## clean (110) surface of tungsten, surface W atom (bonded to 10 W, and to C of the adsorbate; level with the adsorbate-free surface's top heavy atom) beside intact adsorbed imidazole, θ = 0.88 nm⁻²
r2SCAN on r2SCAN+rVV10 geometries results
Bader charge of W (ground state): 0.23 e
Bader charge of W (with the core hole, counting its charge): -0.35 e